Simulation summary

La2MgGeO6 (space group #148), zirconium substituting for lanthanum (ZrLa) by r²SCAN with HSE06 band edges → E_CBM - E(0/-1) 0.59 eV